Compound	Space group	System	Theory	Wire-grid polarisation extinction ratio for 248 nm light [dB]	TM transmittance of the wire-grid polarizer at 248 nm [%]
NaLiGa2Te4	I-4	-	Meep, on r2SCAN+rVV10 with the gap of HSE06	55.1	41
Mo7WHf8Li16O48	#146	gap: HSE06, wavelength: 248, period: 100, width: 30, height: 150	Meep, on r2SCAN+U with the gap of HSE06	63.0	41
Pt2ZrSe4	I41/a	gap: G0W0, wavelength: 248, period: 100, width: 30, height: 150	Meep, on r2SCAN+rVV10 with the gap of G0W0@r2SCAN	37.4	44
cubic SrMoO3	Pm-3m	-	Meep, on r2SCAN	13.0	64
hafnium gallium oxide (Hf7GaO)	#156	-	Meep, on r2SCAN	25.0	45
WO3	R-3c	gap: G0W0, wavelength: 248, period: 100, width: 30, height: 150	Meep, on r2SCAN with the gap of G0W0@r2SCAN	33.5	44
AlGa3Cd4Ag4Te6Se6	#1	gap: HSE06, wavelength: 248, period: 100, width: 27, height: 150	Meep, on r2SCAN with the gap of HSE06	49.6	50
copper cobalt gallium oxide (Cu4Co3GaO8)	#166	-	Meep, on r2SCAN+U with the gap of HSE06	51.2	41